(121)-oriented orthorhombic lanthanum indium oxide surface (space group Pnma) by r²SCAN → specific surface energy 1.16 J/m2
SnSe2 (space group P21/c), (012) surface by r²SCAN+rVV10 → specific surface energy 0.20 J/m2
(130)-oriented Hf2ZrN4 surface (space group Cmcm) by r²SCAN+rVV10 → specific surface energy 2.04 J/m2
NaPd2AuSi2 (space group Imma), (130) surface by r²SCAN → specific surface energy 0.93 J/m2
IrGa4Al (space group I4/mcm), (100) surface by r²SCAN → specific surface energy 1.09 J/m2
(101)-oriented ordered MgSiSb0.5P1.5 surface (space group C2) by r²SCAN → specific surface energy 0.80 J/m2
(130)-oriented In2Te2S surface (space group Cc) by r²SCAN+rVV10 → specific surface energy 0.48 J/m2
(010)-oriented Cs3GeTe3 surface (space group C2/c) by r²SCAN → specific surface energy 0.19 J/m2
BaGe2O5 (barium digermanate) (space group Cmce), (001) surface by r²SCAN+rVV10 → specific surface energy 0.54 J/m2
HfNb2C2 (space group R-3m), (01-18) surface by r²SCAN → specific surface energy 2.42 J/m2
(211)-oriented NiAl2 surface (space group I4/mmm), no spin by r²SCAN → specific surface energy 1.77 J/m2
(010)-oriented ZrNbO4 surface (space group C2/m) by r²SCAN+rVV10 → specific surface energy 0.99 J/m2
karrooite (magnesium dititanate), (100) surface by r²SCAN → specific surface energy 1.00 J/m2
(001)-oriented BiIn2Te3 surface (space group Immm) by r²SCAN+rVV10 → specific surface energy 0.37 J/m2
CaCu2Si2 (space group I4/mmm), (102) surface by r²SCAN → specific surface energy 1.26 J/m2
(011)-oriented CaNdMgTaO6 surface (space group Pc) by r²SCAN → specific surface energy 1.57 J/m2
Ga11Se16 (space group P-4m2), (210) surface by r²SCAN (remark: perhaps lowered by a distortion) → specific surface energy 0.21 J/m2
(130)-oriented MgHg2Se3 surface (space group Imm2) by r²SCAN+rVV10 → specific surface energy 0.40 J/m2
(101)-oriented GdPt3Si surface (space group P4mm) by r²SCAN+rVV10 → specific surface energy 1.93 J/m2
(010)-oriented ZrFeCo surface (space group Imma) by r²SCAN → specific surface energy 2.52 J/m2
(110)-oriented LiGaPo2 surface (space group I-42d) by r²SCAN+rVV10 → specific surface energy 0.37 J/m2
(101)-oriented FeCo4Al surface (space group C2/m) by r²SCAN → specific surface energy 2.38 J/m2
(100)-oriented orthorhombic distrontium germanide surface (space group Pnma) by r²SCAN → specific surface energy 0.61 J/m2
(10-14)-oriented lithium niobate-type magnesium metatitanate surface by r²SCAN → specific surface energy 1.49 J/m2
(20-1)-oriented Ni2CoSe4 surface (space group Cm) by r²SCAN+rVV10 → specific surface energy 0.55 J/m2
In3GaAs4 (space group P-43m), (311) surface by r²SCAN+rVV10 → specific surface energy 0.60 J/m2
(001)-oriented RaY2F8 surface (space group C2/m) by r²SCAN → specific surface energy 0.62 J/m2
(100)-oriented ordered Mg0.4Cd0.6Se surface (space group I-4m2) by r²SCAN → specific surface energy 0.44 J/m2
chalcopyrite MgSiP2 (space group I-42d), (116) surface by r²SCAN+rVV10 → specific surface energy 1.17 J/m2
(11-1)-oriented AsS2 surface (space group P21) by r²SCAN+rVV10 → specific surface energy 0.23 J/m2
(011)-oriented Cs2BeO2 surface (space group P21/c) by r²SCAN → specific surface energy 0.17 J/m2
Hf2Ti2C3 (space group C2/m), (201) surface by r²SCAN → specific surface energy 2.34 J/m2